Within r2SCAN with HSE06 band edges, an O monovacancy (V_{O}) in tellurium(VI) oxide (TeO3) (R-3c) (in equilibrium with the phases into which the crystal would decompose) is found to have a formation energy with Fermi level in mid gap of 1.02 eV.